a single Al adatom on W(110) under 1.5% of biaxial tension
functional: r2SCAN+rVV10
shortest adatom–W bond length at the global-minimum site: 2.55 Å
height above the topmost atom of the clean surface at the most stable adsorption site: 1.90 Å
Bader partial charge at the energetically preferred site: 0.79 e
adatom spin moment magnitude (Hirshfeld) at the preferred adsorption site: 0.00 μB